Calculated properties

amorphous 2:1:2 indium-gallium-zinc oxide, Zn atom (bonded to 3 O; to 4 O without the defect; 2.55 Å from the defect) at an O vacancy holding one H (charge +1; as H on metal; the missing O was bonded to 2 In and 2 Zn; nearest metals In at 2.1 Å, In at 2.3 Å, Zn at 2.5 Å, Zn at 3.1 Å and In at 3.7 Å)
functional: LAK on r2SCAN geometries
remark: such values missed their lab check; a learned potential made the glass; the sign means little, as η is near 1
C_Q (e²qQ/h) of ⁶⁷Zn: 44.2 MHz